First-principles data

DFT (r2SCAN) predicts that TmNiSb (F-43m) has a 1D u_rms(Tm) at 0 K of 0.031 Å, a 1D u_rms(Ni) at 0 K of 0.043 Å and a 1D u_rms(Sb) at 0 K of 0.033 Å.
DFT (r2SCAN) predicts that Al8Cr4Dy (I4/mmm) has a 1D u_rms(Dy) at 0 K of 0.034 Å, a 1D u_rms(Cr) at 0 K of 0.041 Å and a 1D u_rms(Al) at 0 K of 0.052 Å.
r2SCAN+U gives La3VO5(OH)3 (P21/m) a 1D u_rms(La) at 0 K of 0.033 Å, a 1D u_rms(V) at 0 K of 0.038 Å, a 1D u_rms(O) at 0 K of 0.063 Å and a 1D u_rms(H) at 0 K of 0.156 Å.
DFT (r2SCAN) predicts that CaO12S3Ti (R3c) has a 1D u_rms(Ca) at 0 K of 0.050 Å, a 1D u_rms(Ti) at 0 K of 0.040 Å, a 1D u_rms(S) at 0 K of 0.043 Å and a 1D u_rms(O) at 0 K of 0.066 Å.
r2SCAN+rVV10 predicts that Y6PdBr10 (P-1) has a 1D u_rms(Y) at 0 K of 0.042 Å, a 1D u_rms(Pd) at 0 K of 0.036 Å and a 1D u_rms(Br) at 0 K of 0.053 Å.
DFT (r2SCAN) gives BiPtSc (F-43m) a 1D u_rms(Sc) at 0 K of 0.044 Å, a 1D u_rms(Pt) at 0 K of 0.032 Å and a 1D u_rms(Bi) at 0 K of 0.030 Å.
DFT (r2SCAN) gives Cu2ScAlO4 (P-3m1) a 1D u_rms(Cu) at 0 K of 0.049 Å, a 1D u_rms(Sc) at 0 K of 0.042 Å, a 1D u_rms(Al) at 0 K of 0.045 Å and a 1D u_rms(O) at 0 K of 0.051 Å.
DFT (r2SCAN) predicts that tetragonal caesium azide has a 1D u_rms(Cs) at 0 K of 0.053 Å and a 1D u_rms(N) at 0 K of 0.085 Å.
r2SCAN+rVV10 predicts that Cs3Sr2Te6U (C2/m) has a 1D u_rms(Cs) at 0 K of 0.051 Å, a 1D u_rms(Sr) at 0 K of 0.047 Å, a 1D u_rms(U) at 0 K of 0.032 Å and a 1D u_rms(Te) at 0 K of 0.043 Å.
DFT (r2SCAN) predicts that CaAu2 (Imma) has a 1D u_rms(Ca) at 0 K of 0.056 Å and a 1D u_rms(Au) at 0 K of 0.040 Å.
DFT (r2SCAN) predicts that MgZnSeS (P3m1) has a 1D u_rms(Mg) at 0 K of 0.059 Å, a 1D u_rms(Zn) at 0 K of 0.050 Å, a 1D u_rms(Se) at 0 K of 0.045 Å and a 1D u_rms(S) at 0 K of 0.052 Å.
r2SCAN+U gives BaCoO8V2 (P-3) a 1D u_rms(Ba) at 0 K of 0.041 Å, a 1D u_rms(Co) at 0 K of 0.036 Å, a 1D u_rms(V) at 0 K of 0.039 Å and a 1D u_rms(O) at 0 K of 0.061 Å.
DFT (r2SCAN) predicts that Hf5Sb3Zn (P63/mcm) has a 1D u_rms(Hf) at 0 K of 0.031 Å, a 1D u_rms(Zn) at 0 K of 0.040 Å and a 1D u_rms(Sb) at 0 K of 0.033 Å.
r2SCAN+rVV10 gives BaCa4Se5 (C2/m) a 1D u_rms(Ba) at 0 K of 0.038 Å, a 1D u_rms(Ca) at 0 K of 0.053 Å and a 1D u_rms(Se) at 0 K of 0.044 Å.
DFT (r2SCAN) predicts that WFeB (Pnma) has a 1D u_rms(W) at 0 K of 0.026 Å, a 1D u_rms(Fe) at 0 K of 0.035 Å and a 1D u_rms(B) at 0 K of 0.056 Å.
DFT (r2SCAN) predicts that RuSn2 (I4/mcm) has a 1D u_rms(Ru) at 0 K of 0.039 Å and a 1D u_rms(Sn) at 0 K of 0.036 Å.
DFT (r2SCAN) predicts that Sr3WO6 (R-3) has a 1D u_rms(Sr) at 0 K of 0.039 Å, a 1D u_rms(W) at 0 K of 0.028 Å and a 1D u_rms(O) at 0 K of 0.058 Å.
r2SCAN+U predicts that CoF6Rb2 (Fm-3m) has a 1D u_rms(Rb) at 0 K of 0.052 Å, a 1D u_rms(Co) at 0 K of 0.044 Å and a 1D u_rms(F) at 0 K of 0.070 Å.
DFT (r2SCAN) predicts that β-sodium acid sulfate has a 1D u_rms(Na) at 0 K of 0.070 Å, a 1D u_rms(H) at 0 K of 0.132 Å, a 1D u_rms(S) at 0 K of 0.048 Å and a 1D u_rms(O) at 0 K of 0.069 Å.
DFT (r2SCAN) gives AlP (aluminum monophosphide) (P42/mnm) a 1D u_rms(Al) at 0 K of 0.052 Å and a 1D u_rms(P) at 0 K of 0.050 Å.
r2SCAN+U predicts that alpha-Cr2O4Sr has a 1D u_rms(Sr) at 0 K of 0.039 Å, a 1D u_rms(Cr) at 0 K of 0.036 Å and a 1D u_rms(O) at 0 K of 0.051 Å.
r2SCAN+U gives Ca5MnO6 (C2/m) a 1D u_rms(Ca) at 0 K of 0.044 Å, a 1D u_rms(Mn) at 0 K of 0.048 Å and a 1D u_rms(O) at 0 K of 0.058 Å.
r2SCAN+U predicts that CoO3Rb2 (Cmce) has a 1D u_rms(Rb) at 0 K of 0.051 Å, a 1D u_rms(Co) at 0 K of 0.042 Å and a 1D u_rms(O) at 0 K of 0.068 Å.
DFT (r2SCAN) predicts that Al2GaN3 (Cm) has a 1D u_rms(Ga) at 0 K of 0.034 Å, a 1D u_rms(Al) at 0 K of 0.042 Å and a 1D u_rms(N) at 0 K of 0.048 Å.